crystal	space group	case	theory	remark	electron work function [eV]
TiZn3	-	(0001) film, about 8 Å thick, with Pt for the outermost Zn	DFT (r2SCAN)	-	4.75
Pd₂Ag₂Al	I4/mmm, #139	(110) slab, film 6.1 angstroms in thickness	r2SCAN+SOC	-	4.40
Pt₄Sn	I4/m, #87	(101) slab, film 10.2 angstroms in thickness	hybrid DFT (HSE06)	-	4.96
Ti4VGa5	P4/mmm	(110) surface, 7.7 Å film	DFT (r2SCAN)	-	4.12
Ni₃C (nickel carbide)	P6₃22, #182	(112̄0) slab, film 11.3 angstroms in thickness	r2SCAN+rVV10	-	4.64
YPd₂Ga	Pnma, #62	(110) slab, film 7.6 angstroms in thickness	DFT-PBEsol	-	4.04
Ca₂YGa₆	-	(101̄0) thin film, thickness ≈ 13 Å, indexed as {11-20} in the underlying hexagonal cell, Sc substituted for the outermost Ca	DFT (LDA)	-	4.67
HfZr₃Nb	P1̄, #2	(010) slab, film 7.0 angstroms in thickness	r2SCAN+SOC	-	3.75
Mn₂FeCo	I4/mmm, #139	(100) slab, film 5.2 angstroms in thickness	DFT (r2SCAN)	doubtful	4.66
Sr₂NH (strontium nitride hydride)	R3̄m, #166	(101̄0) slab, film 6.5 angstroms in thickness	DFT (r2SCAN)	-	1.83
Pt₂AuCu	P6₃/mmc, #194	(112̄0) slab, film 6.9 angstroms in thickness	hybrid DFT (HSE06)	doubtful	4.80
SrScHfPt2	I-4m2	(100) surface, 4.5 Å film	DFT-PBEsol	-	3.09
WRu6Al5	Cmmm	(010) surface, 19.0 Å film	MGGAC	-	4.77
La2Rh2Pd	P4/mbm	(101) surface, 6.9 Å film	DFT (r2SCAN)	-	2.71
MoCo₂	P6₃/mmc, #194	(101̄0) slab, film 4.0 angstroms in thickness	hybrid DFT (HSE06)	doubtful	3.95
Sc₃GeS₂	-	(001) thin film, film thickness ~11 Å, {110}-oriented with respect to the parent cubic axes	hybrid DFT (HSE06)	-	2.46
ScAu₄	I4/m, #87	(001) slab, film 8.1 angstroms in thickness	r2SCAN+SOC	-	4.36
MnCuGa	P6̄2m, #189	(101̄0) slab, film 14.1 angstroms in thickness	vdW-DF-cx	-	4.29
TiAuAl	F4̄3m, #216	(110) slab, film 6.4 angstroms in thickness	DFT-PBEsol	-	4.23
NiCuAl2	R3m	(11-20) surface, 8.2 Å film	DFT (LDA)	-	4.27
Zr₂AlN	R3̄m, #166	(112̄0) slab, film 8.0 angstroms in thickness	optB88-vdW	-	2.93
Hf₆AuAs₂	P6̄2m, #189	(101̄0) slab, film 12.8 angstroms in thickness	hybrid DFT (HSE06)	-	4.00
Sc₃Ta₂NbC₆	C2/m, #12	(010) slab, film 14.3 angstroms in thickness	hybrid DFT (HSE06)	-	3.85
La₂Pd₂In	P4/mbm, #127	(100) slab, film 11.7 angstroms in thickness	hybrid DFT (HSE06)	-	2.77